{"compound": "h-BN", "space_group": "P63/mmc", "system": "B on N's site, at the measured lattice, charge +1, spin 1/2, about C1 symmetry, nucleus: B with 2 N at 1.44 to 1.45 Å and 1 B at 1.69 Å, 1.69 Å from the atom with the most spin", "method": "r²SCAN on HSE06 geometries", "remark": "the state is in doubt", "quadrupole coupling eQVzz/h of ¹¹B [MHz]": 4.44, "net spin on the atom (in its Voronoi cell) [electrons]": 0.008}